Calculated properties

r²SCAN on r²SCAN+rVV10 geometries gives a free-standing (001) film of 6 cation layers cut from polar orthorhombic (Pca21) HfO2 (polar axis c, with 1 × (O replaced by 2 F) on each face per 26 Å² cell, faces named by its polarization as cut) (remark: not checked against measurements; the film left that phase as it relaxed, and what it became depends on the search) an excess energy per surface area (mean of both faces, relative to the crystal and free HF and H2O at 0 K) of -0.180 J/m², an energy relative to the bulk monoclinic (P21/c) phase and free HF and H2O at 0 K of 12.6 meV per cation and a vacuum level at the polarization's positive face minus that at its negative face of 0.00 eV. r²SCAN on r²SCAN+rVV10 geometries predicts that a free-standing (101) film of 8 cation layers cut from polar orthorhombic (Pca21) Hf0.5Zr0.5O2 (polar axis c, Hf and Zr in alternate planes, with 1 × (O replaced by NH) on each face per 37 Å² cell) (remark: not checked against measurements; includes the effect of the field from its faces' net charge; it may have no barrier to the lower form; only metastable) has an excess energy per surface area (mean of both faces, relative to the crystal and free NH3 and H2O at 0 K) of 2.393 J/m² and an energy relative to the bulk monoclinic (P21/c) phase and free NH3 and H2O at 0 K of 741.7 meV per cation.